Task: estimate the CCSD(T)//ωB97X-D3(BJ) result for the gas-phase reaction SiCl(CH₃)₃ + SiH₃N(CH₃)₂ → SiCl(CH₃)₂(N(CH₃)₂) + SiH₃CH₃ (remark: not checked against measurements).
Answer: ΔH of reaction at 298 K -16.3 kJ mol⁻¹

Task: estimate the LAK on r²SCAN geometries result for a Zn atom (neighbours O at 1.99, 2.04 and 2.06 Å; H at 1.71 Å; nearest metal Ga at 3.13 Å; 1.71 Å from the defect) at an O vacancy holding one H (charge 0; as H on metal; the missing O was bonded to 4 Zn; nearest metals Zn at 2.0 Å, Zn at 2.0 Å, Zn at 2.0 Å, Zn at 2.2 Å and Zn at 3.2 Å) in amorphous In-Ga-Zn oxide (In:Ga:Zn = 1:3:6) (remark: a learned potential made the glass; it may ionize in a larger cell; this form is never the stable one in HSE06).
Answer: integrated s spin density within the atom's PAW sphere -0.005 electrons, p spin population ρp inside the atom's PAW sphere 0.000 electrons and d-orbital spin population in the atom's PAW sphere 0.009 electrons

Task: estimate the r2SCAN meta-GGA result for an O atom (bonded to 4 Zn; 3.97 Å from the defect) at interstitial H (charge -1; as a hydroxyl; nearest metals Zn at 2.4 Å, Zn at 2.4 Å, Zn at 2.6 Å, Zn at 2.6 Å and Zn at 3.3 Å) in gallium zinc oxide (amorphous, 1 Ga per 5 Zn) (remark: such values missed their lab check; a learned potential made the glass; it may ionize in a larger cell; metals trap two of the electrons, and in HSE06 such forms are almost never as stable as charge +1; includes a lasting rearrangement of the glass; the sign means little, as η is near 1).
Answer: ¹⁷O C_Q 2.26 MHz and η (EFG) 0.90

Task: estimate the CCSD(T)//ωB97X-D3(BJ) result for the gas-phase dissociative electron attachment e⁻ + TaEtCl → TaCl⁻ + C2H5 (remark: not checked against measurements; a ground state's spin is unsure; spin-contaminated).
Answer: 0 K thermochemical threshold energy 1.99 eV

Task: estimate the r²SCAN-D4//ωB97X-D3(BJ) result for GeHFCl⁺ formation from gas-phase GeH₂FCl (e⁻ + GeH₂FCl → GeHFCl⁺ + H + 2e⁻) (remark: not checked against measurements).
Answer: 0 K thermochemical threshold energy 11.95 eV

Task: estimate the DFT-LDA result for zinc blende GaN with Zn on 33.3% of the cation sites and Ta on 16.7% of the cation sites (stress-free, one quasi-random Ga24Zn16Ta8N48 cell) (remark: not checked against measurements).
Answer: a 4.536 Å

Task: estimate the r2SCAN meta-GGA result for a Ga atom (neighbours O at 1.79, 1.89, 1.89 and 1.89 Å; nearest metal Ga at 2.84 Å; 4.25 Å from the defect) at an O vacancy (charge +1; the missing O was bonded to 3 Ga; nearest metals Ga at 1.8 Å, Ga at 1.9 Å, Ga at 2.7 Å, Ga at 3.4 Å and Zn at 3.4 Å) in gallium zinc oxide (amorphous, 2 Ga per 1 Zn) (remark: not checked against measurements; a learned potential made the glass; this method's Ga and In couplings were 30 to 70% too small in two measured radicals; the isotropic part lacks core polarization; this form is never the stable one in HSE06).
Answer: isotropic average Tr(A)/3 of the ⁶⁹Ga hyperfine tensor 95.0 MHz, smallest-magnitude principal component of the ⁶⁹Ga HFC tensor 92.0 MHz, intermediate-magnitude principal component of the gallium-69 hyperfine interaction 92.0 MHz and ⁶⁹Ga hyperfine coupling Azz (largest-magnitude principal value) 100 MHz

Task: estimate the r²SCAN with HSE06 band edges result for a Ru_Cu center in cuprous oxide (space group Pn3̄m) (in the growth that favours it most, with chemical potentials relative to the elements of -0.45 eV for Ru and 0 eV for Cu) (remark: not checked against measurements).
Answer: E_form at the VBM (q = +1) 1.35 eV, E_form at the VBM (q = 0) 2.35 eV, E_form at the VBM (q = -1) 4.09 eV and formation energy for EF in the middle of the band gap 2.35 eV